{"formula": "ZnInGaO4", "sg": "No. 160", "case": "B interstitial (B_i), ordered model, charge +3, no free-carrier scattering, 1e20 defects/cm³, averaged over directions", "xc": "HSE06 (partly with r²SCAN force constants) + T-matrix and Boltzmann transport", "remark": "the same calculation in r2SCAN missed its lab check on dopants that give free carriers; the defect's scattering is probably a little low; the real, disordered material conducts heat much less well", "lattice thermal conductivity κL at 200 K [W m⁻¹ K⁻¹]": 20.8, "lattice thermal conductivity κL at 400 K [W m⁻¹ K⁻¹]": 11.1, "lattice thermal conductivity κL at 600 K [W m⁻¹ K⁻¹]": 7.81}
{"formula": "zinc-blende SiC", "case": "Br-on-C substitution (Br_C), charge +1, no free-carrier scattering, 1e20 defects/cm³", "xc": "HSE06 (partly with r²SCAN force constants) + T-matrix and Boltzmann transport", "remark": "the same calculation in r2SCAN missed its lab check on dopants that give free carriers; the defect's scattering is probably a little low; may not be converged in the phonon mesh; from a small supercell, whose images affect the defect strongly", "lattice thermal conductivity κL at 200 K [W m⁻¹ K⁻¹]": 278, "lattice thermal conductivity κL at 400 K [W m⁻¹ K⁻¹]": 164, "lattice thermal conductivity κL at 600 K [W m⁻¹ K⁻¹]": 120}
{"formula": "wurtzite ZnO", "sg": "P63mc", "case": "interstitial Fe, charge +2, 4 unpaired electrons, no free-carrier scattering, 1e20 defects/cm³, averaged over directions", "xc": "r²SCAN + T-matrix and Boltzmann transport", "remark": "this method missed its lab check on dopants that give free carriers; the defect's scattering is probably a little low; leaves out scattering by the defect's spin or reorientation", "lattice thermal conductivity κL at 200 K [W m⁻¹ K⁻¹]": 37.1, "lattice thermal conductivity κL at 400 K [W m⁻¹ K⁻¹]": 20.7, "lattice thermal conductivity κL at 600 K [W m⁻¹ K⁻¹]": 14.3}
{"formula": "wurtzite GaN", "case": "Cu-on-Ga substitution (Cu_Ga), neutral, 2 unpaired electrons, 1e20 defects/cm³, averaged over directions", "xc": "r²SCAN + T-matrix and Boltzmann transport", "remark": "this method missed its lab check; leaves out scattering by the defect's spin or reorientation; rough, as its electronic state depends on the k-points", "lattice thermal conductivity κL at 200 K [W m⁻¹ K⁻¹]": 161, "lattice thermal conductivity κL at 400 K [W m⁻¹ K⁻¹]": 94.8, "lattice thermal conductivity κL at 600 K [W m⁻¹ K⁻¹]": 69.3}